Simulation summary

| Compound | Symmetry | System | Functional | Result |
|---|---|---|---|---|
| Cr2InSi | P-1 | - | r²SCAN | largest atomic moment 3.10 μB; magnetisation 0.00 T; size of the spin polarisation at Fermi level 0.00 % |
| Sr₈Ti₈C₉ | #129 | - | r²SCAN | energy of formation -0.44 eV per atom |
| Mn₄B₃N | #187 | double counting: fixed, bands: pbesol, kelvin: 600 | PBEsol+DMFT at 600 K with a fixed double counting | magnetic ions' share of the states at the poorer edge of the gap by DMFT, taken as 0 if there is no gap or a wide band sets it 0.00 % |
| Zr₇N₈ | #63 | - | r²SCAN | net moment 0.00 μB per atom |
| ScGaHfO₅ | #2 | - | r2SCAN+rVV10 | density 7.08 g/cm³; energy above competing phases 30 meV/atom; cohesive energy 6.84 eV/atom |
| YTaN | #63 | - | r²SCAN | volume 16.2 Å³ per atom |
| Bi2SO5 | P2/c | - | r2SCAN+rVV10 | volume 13.8 Å³ per atom |
| BaGdO | P21/m | - | r²SCAN | density 4.91 g/cm³; cohesive energy 4.99 eV/atom; states at Fermi level 0.36 per eV per atom |
| CoGaB | #12 | - | r²SCAN | largest atomic moment 0.64 μB; magnetisation 0.00 T; size of the spin polarisation at Fermi level 0.00 % |
| Ni3Mo5N8 | P63/mmc | - | r²SCAN | shear modulus 122 GPa; Young's modulus 323 GPa |
| TiCoRhIn | #216 | - | r²SCAN | energy of formation -0.52 eV per atom |
| LaLuGa₂O₆ | #73 | - | r²SCAN | volume 12.8 Å³ per atom |
| NdRuSi2 | P21/m | (100) surface | r²SCAN | surface energy 1.49 J/m² |
| Nb₂Cr₂C₃ | #166 | - | r²SCAN | net moment 0.00 μB per atom |
| BaTa₂Se₂S₂ | #25 | - | r2SCAN+rVV10 | computed least direct gap 0.94 eV |
| (010) HfFe₄Si₂ surface | #58 | - | r²SCAN | work function 3.99 eV |